First-principles data

As measured, ZnSe (wurtzite, P63mc) at ambient pressure has a band gap of 2.83 eV (300 K). HSE06@PBE gives wurtzite zinc selenide (at 2 GPa) a theoretical Eg^dir of 2.569 eV.
hybrid DFT (HSE06) gives S₂SnZn (space group P4̄m2) a theoretical Eg^dir of 1.687 eV.